DFT results

SnCdSeBr2 (space group Pnma) by hybrid DFT (HSE06) -> theoretical Eg 2.53 eV
HfNb3C2Te4 (space group P-3m1) by DFT (PBE) -> net magnetic moment μ 0.00 Bohr magnetons per atom
lutetium orthoaluminate (LuAlO3) (space group Cmcm) by DFT (r2SCAN) -> atomic volume 9.8 Å³/atom
MoTaCaO6 (space group P21) by r²SCAN+U -> net magnetic moment μ 0.00 Bohr magnetons per atom
Sr2HfGeO6 (space group I4/m) by r²SCANh -> net magnetic moment μ 0.00 Bohr magnetons per atom
V2Hf3Si3 (space group P63/mcm) by DFT (r2SCAN) -> formation energy -0.79 eV per atom
Ga4Cu3LaO12 (space group Im-3) by DFT (r2SCAN) -> atomic volume 9.9 Å³/atom
NiCo2Sc3C3 (space group Cccm) by DFT (r2SCAN) -> largest site-resolved magnetic moment 1.14 Bohr magnetons, volume magnetization μ0M 0.00 T, Fermi-level spin polarization magnitude 0.0 %, ferromagnetic stabilization energy relative to the lowest competing magnetic order -32 meV per magnetic atom
YNiGa4 (space group Cmcm) by DFT (r2SCAN) -> mass density 7.02 g/cm³, energy relative to competing phases 8 meV per atom, cohesive energy 3.92 eV per atom, DOS(EF) 0.30 per eV per atom
TaRbOF4 (space group C2/m) by r²SCAN+rVV10 -> atomic volume 15.3 Å³/atom
sodium aluminum tetrafluoride (NaAlF4) (space group Cmcm) by PBE0 -> net magnetic moment μ 0.00 Bohr magnetons per atom
Cr2BeB6 (space group P6/mmm), no spin by DFT (r2SCAN) -> incompressibility 273 GPa